crystal; case; functional; remark; bulk-to-segregation-site energy difference for the solute, substitutional in bulk Al3Sc as reference (negative = exothermic segregation) [eV]
Al substituting for Sc at the Σ3 (112)[1-10] symmetric tilt grain boundary in L12 Al3Sc; substituting on the most open Sc site, one antisite atom per 1.64 nm²; DFT (r2SCAN); not checked against measurements; -1.72